acetylacetone (enol) adsorbed on α-cristobalite SiO2(101) with 2.4 OSiMe3 and 2.4 OH per nm², molecular adsorption, coverage 0.61 nm⁻² by r2SCAN+rVV10 (remark: distant slab atoms move, so it may depend on the cell's size; one of several forms of this termination; at best metastable, as a reacted form is lower in r2SCAN+rVV10) -> O-H(surf)···O hydrogen bond length (shortest, H···O) 1.71 Å, largest change in d(C–C) from the free to the adsorbed molecule -0.016 Å, largest change in carbon-oxygen bond length on adsorption 0.012 Å, largest change in oxygen-hydrogen bond length on adsorption -0.012 Å
SiPh(OMe)3 adsorbed on β-Si3N4(0001) with 6.0 NH2 and 6.0 NH per nm², molecular adsorption, coverage 0.67 nm⁻² by r2SCAN+rVV10 -> min. d(H···O), H-bond with surface N-H as the donor 2.07 Å
NMe3 adsorbed on TiN(111), with a full layer of NH in the places of the next N, coverage 1.08 per nm², intact by r2SCAN+rVV10 (remark: an idealized termination) -> N-H(surf)···N hydrogen bond length (shortest, H···N) 1.99 Å
aniline adsorbed on fluorinated rutile TiO2(110), with 5.2 terminal F and 5.2 bridging F per nm², coverage 0.87 per nm², intact by r2SCAN+rVV10 (remark: the gap nearly closes, so it's sensitive to the cell and method; the surface is metastable, as it has a lower form) -> shortest donor-H-to-acceptor distance in N-H···F hydrogen bonds from the adsorbate 1.92 Å, largest change in carbon-nitrogen bond length on adsorption -0.049 Å, largest change in d(C–C) from the free to the adsorbed molecule 0.021 Å
MeNH2 adsorbed on hydroxylated α-Al2O3(0001), with 15.3 bridging OH per nm², molecular adsorption, coverage 0.73 nm⁻² by r2SCAN+rVV10 -> min. d(H···N), H-bond with surface O-H as the donor 1.92 Å, largest change in nitrogen-hydrogen bond length on adsorption 0.009 Å, largest change in carbon-nitrogen bond length on adsorption 0.001 Å, largest change in carbon-hydrogen bond length on adsorption 0.001 Å
H₂O₂ adsorbed on NH₂/NH₃-terminated AlN(0001), 3 NH₂ and 1 NH₃ per 4 top Al atoms, molecular adsorption, coverage 1.00 nm⁻² by r2SCAN+rVV10 (remark: the slab has an unscreened polarization field) -> shortest donor-H-to-acceptor distance in O-H···N hydrogen bonds from the adsorbate 1.78 Å, largest change in oxygen-hydrogen bond length on adsorption 0.036 Å, largest change in d(O–O) from the free to the adsorbed molecule 0.004 Å
tBuCOOH adsorbed on bare α-MoO3(010), molecular adsorption, coverage 0.77 nm⁻² by r2SCAN+rVV10 -> d_min(H···O) of O-H···O hydrogen bonds, adsorbate H to acceptor 1.90 Å, largest change in carbon-oxygen bond length on adsorption -0.019 Å, largest change in d(C–C) from the free to the adsorbed molecule 0.014 Å
SiH3(NEt2) adsorbed on Si(100)-(2×1), with one OH and one H on each dimer, and every OH on the same side of the row, coverage 0.85 per nm², intact by r2SCAN+rVV10 -> min. d(H···N), H-bond with surface O-H as the donor 1.72 Å, largest change in silicon-nitrogen bond length on adsorption 0.027 Å, largest change in carbon-nitrogen bond length on adsorption 0.024 Å, largest change in silicon-hydrogen bond length on adsorption -0.014 Å
XeF₂ adsorbed on the hydroxylated (110) surface of rutile SnO₂ carrying 4.7 terminal and 4.7 bridging OH per nm², molecular adsorption, coverage 0.78 nm⁻² by r2SCAN+rVV10 -> min. d(H···F), H-bond with surface O-H as the donor 1.94 Å, largest change in xenon-fluorine bond length on adsorption 0.014 Å
Cr(CO)₆ adsorbate on non-crystalline HfO₂ with an areal density of 6.7 OH groups per nm², molecular adsorption, coverage 0.84 nm⁻² by r2SCAN+rVV10 (remark: one small patch, and a learned potential made the glass) -> O-H(surf)···O hydrogen bond length (shortest, H···O) 2.11 Å, largest change in chromium-carbon bond length on adsorption 0.013 Å
benzotriazole adsorbed on 4H-SiC(0001), with one OH on each top Si atom, molecular adsorption, coverage 1.02 nm⁻² by r2SCAN+rVV10 (remark: an idealized termination) -> min. d(H···N), H-bond with surface O-H as the donor 1.90 Å, largest change in nitrogen-hydrogen bond length on adsorption 0.014 Å, largest change in d(N–N) from the free to the adsorbed molecule -0.010 Å
SiMe3Cl adsorbed on Ge(100)-(2×1), with one OH and one H on each dimer, and every OH on the same side of the row, coverage 0.78 per nm², intact by r2SCAN+rVV10 (remark: at best metastable, as a reacted form is lower in r2SCAN+rVV10) -> min. d(H···Cl), H-bond with surface O-H as the donor 2.27 Å, largest change in silicon-chlorine bond length on adsorption 0.034 Å
N₂H₄ adsorbed on hydroxylated wurtzite ZnO(10-10), with 3.0 terminal OH, 3.0 bridging OH and 3.0 H₂O per nm², molecular adsorption, coverage 0.75 nm⁻² by r2SCAN+rVV10 -> min. d(H···N), H-bond with surface O-H as the donor 1.64 Å, largest change in nitrogen-hydrogen bond length on adsorption 0.005 Å, largest change in d(N–N) from the free to the adsorbed molecule 0.004 Å